A neutral P vacancy in K4AgAuP2 (C2/m) (32-atom cell) was studied in optB86b-vdW (remark: doubtful: the moment doesn't fit the electron count, so bands are partly filled on this k-mesh), where its net spin moment of the cell equals 0.850 μB and its largest spin moment on one atom equals 0.038 μB.